DFT results

A surface Al atom (bonded to F and 4 O, and to I of the adsorbate; 1.9 Å below the adsorbate-free surface's top heavy atom) beside intact adsorbed SiH2I2 on amorphous Al2O3 with 7.2 F per nm² (coverage 0.90 per nm²) was studied in r2SCAN on r2SCAN+rVV10 geometries (remark: one small patch, and a learned potential made the glass; the surface is metastable, as it has a lower form), where its ground-state QTAIM charge of Al equals 2.50 e and its final-state Bader charge of Al, including the core-hole charge equals 2.82 e.
Within r2SCAN on r2SCAN+rVV10 geometries, an Al atom (in AlCl2; bonded to 2 Cl, and to 2 Pt of the surface) of the adsorbed product of the step AlCl3 → AlCl2* + Cl* on bare Pt(111) surface (adsorption density 0.94 nm⁻²) (remark: the program warned about the relaxation's electronic state; the product may have lower forms) is found to have a ground-state QTAIM charge of Al of 2.25 e, a final-state Bader charge of Al, including the core-hole charge of 1.87 e and a number of electrons gained by the adsorbate on core-hole formation from Bader analysis, which overestimates the charge transfer of 1.20.
Within r2SCAN on r2SCAN+rVV10 geometries, a surface Al atom (bonded to 3 N and F; 1.8 Å below the adsorbate-free surface's top heavy atom) beside intact adsorbed HF on AlN(0001) with 3/4 ML of F (1 ML = one per top-layer Al atom) (adsorption density 1.00 nm⁻²) (remark: the slab has an unscreened polarization field; partly dissociated, with a bond stretched by over 18%; a bond of the surface opens) is found to have a ground-state QTAIM charge of Al of 2.42 e and a final-state Bader charge of Al, including the core-hole charge of 2.67 e.
Within r2SCAN on r2SCAN+rVV10 geometries, an Al atom (in CH3AlCl; bonded to C and Cl, and to 2 O of the surface) of the adsorbed product of the step O-H* + AlMe2Cl → O-AlMeCl* + CH4 on hydroxylated m-ZrO2(-111) slab with 4.5 bridge-bonded OH per nm² of surface (adsorption density 0.75 nm⁻²) (remark: the product may have lower forms) is found to have a ground-state QTAIM charge of Al of 2.38 e, a final-state Bader charge of Al, including the core-hole charge of 2.64 e and a number of electrons gained by the adsorbate on core-hole formation from Bader analysis, which overestimates the charge transfer of 0.32.
Within r2SCAN on r2SCAN+rVV10 geometries, a surface Al atom (bonded to 6 Ru and 3 Al, and to C and 2 Co of the adsorbate; level with the adsorbate-free surface's top heavy atom) beside intact adsorbed dicobalt hexacarbonyl tert-butylacetylene on bare RuAl(110) (coverage 1.00 per nm²) (remark: partly dissociated, with a bond stretched by over 18%; at best metastable, as a reacted form is lower) is found to have a ground-state QTAIM charge of Al of 2.04 e and a final-state Bader charge of Al, including the core-hole charge of 0.65 e.
Within DFT-r2SCAN, (10-10) cleavage through a layer of substitutional Al on Ta sites in tantalum mononitride [P-6m2, hexagonal] (WC-type structure, 2.95 Al per nm² or 1 per 4 primitive cells of the plane, neutral cell, cut between atomic planes 1.70 Å apart, with N outermost on one side and Ta on the other, with Al in the crystal before cleaving) (remark: r2SCAN probably overstates the clean faces' magnetism) is found to have a Bader charge on Al of 2.29 e, a shortest aluminum-nitrogen distance of 2.203 angstrom and an elongation along the sheet normal of -0.03 angstrom.
(111) cleavage through a layer of substitutional Al on Cu sites in copper [Fm-3m, cubic] (Al coverage 9.04 atoms nm⁻² or 1 per 2 primitive 1×1 cells, no net cell charge, cleavage through a 2.06 Å interlayer gap, Al on the relaxed free surface after separation) was studied in DFT-r2SCAN, where its Bader charge on Al equals 1.01 e, its shortest Al-Al interatomic distance equals 2.527 angstrom and its Al height above the topmost host atom equals 0.11 angstrom.
Within DFT-r2SCAN, an Al atom (bonded to 1 N at 1.81 Å and 3 O at 1.81 to 1.84 Å; bonded to the added N; 3.6 Å into the amorphous Al2O3 from the electrode's outer plane) at N on O's site (2.1 Å into the amorphous Al2O3 from the electrode's outer plane) in a stack of amorphous Al2O3 film with TiN(001) top and bottom electrodes (remark: one small model of the interface; the stack has a lower, rebuilt form) is found to have a ground-state QTAIM charge of Al of 2.56 e and an increase in electron population on the core-hole atom from states within about 1 eV of the Fermi energy of 0.02.